Simulation summary

Task: estimate the r²SCAN+U result for Zn3Fe2Al4O12 (C2/m).
Answer: electron effective mass along b 7.8 m_0

Task: estimate the r2SCAN result for Rb3Ho(BO3)2 (P-3m1).
Answer: in-plane electron effective mass m*_ab 0.66 m_0 and m_e* along c 0.42 m_0

Task: estimate the r²SCAN+rVV10 result for CsPb2NpCl8 (P-1).
Answer: electron mass 5° off the ab-plane normal 0.56 m_0, effective electron mass at 11° to the [110] direction 0.93 m_0 and effective electron mass at 9° to the [11̄0] direction 2.9 m_0

Task: estimate the r²SCAN+rVV10 result for TcAgH₂F₈ (P1̄).
Answer: effective mass m_n* for electrons 5° away from the a axis 21 m_0 and electron effective mass at 11° from the c axis 44 m_0

Q: What does r2SCAN give for ZnPmSbO (P4/nmm)?
A: The in-plane electron effective mass m*_ab is 0.14 m_0 and the m_e* along c is 2.1 m_0.

Q: What does r²SCAN+U give for MnBaRbO₄ (Pnma)?
A: The electron effective mass along b is 1.6 m_0, the m_e* along c is 8.3 m_0 and the m_e* along a is 24 m_0.

Task: estimate the r2SCAN result for VBaS₃ (Pnma).
Answer: m_e* along c 1.8 m_0, m_e* along a 2.5 m_0 and electron effective mass along b 3.6 m_0

Task: estimate the r2SCAN result for OsMgO₄ (Cmmm).
Answer: m_e* along c 2.8 m_0, m_e* along a 5.8 m_0 and electron effective mass along b 11 m_0

Q: What does r2SCAN give for NbCaO₂N (P2₁/c)?
A: The electron effective mass along b is 0.42 m_0, the effective mass m_n* for electrons 12° away from the a axis is 0.51 m_0 and the electron mass 12° off the ab-plane normal is 0.62 m_0.

Q: What does r²SCAN+U give for RhFe₂Ba₃O₉ (P3̄m1)?
A: The in-plane electron effective mass m*_ab is 1.2 m_0 and the m_e* along c is 26 m_0.

Task: estimate the r²SCAN+rVV10 result for C₆H₅AgN₂O₂S (P2₁2₁2₁).
Answer: m_e* along a 3.3 m_0, m_e* along c 10 m_0 and electron effective mass along b 17 m_0

Task: estimate the r²SCAN+rVV10 result for C₁₄H₁₃N₅O₂S (P1̄).
Answer: effective electron mass at 24° to the [11̄1] direction 6.1 m_0, effective electron mass at 7° to the [111̄] direction 8.3 m_0 and effective mass of electrons at an angle of 21° to the crystallographic b axis 22 m_0

Q: What does r²SCAN+rVV10 give for AgLi₂IBr₂ (Cmc2₁)?
A: The m_e* along c is 0.35 m_0, the electron effective mass along b is 0.37 m_0 and the m_e* along a is 0.41 m_0.

Q: What does r²SCAN+rVV10 give for TlNa₂SbS₄ (P4̄2₁c)?
A: The in-plane electron effective mass m*_ab is 2.5 m_0 and the m_e* along c is 0.91 m_0.

Task: estimate the r2SCAN result for AgAsS₂ (C2/c).
Answer: effective mass m_n* for electrons 7° away from the a axis 0.23 m_0, electron effective mass along b 0.33 m_0 and electron mass 7° off the ab-plane normal 1.1 m_0

Q: What does r²SCAN+rVV10 give for MnPS3 (C2/m)?
A: The effective mass m_n* for electrons 2° away from the a axis is 0.81 m_0, the electron effective mass along b is 0.86 m_0 and the electron mass 2° off the ab-plane normal is 7.9 m_0.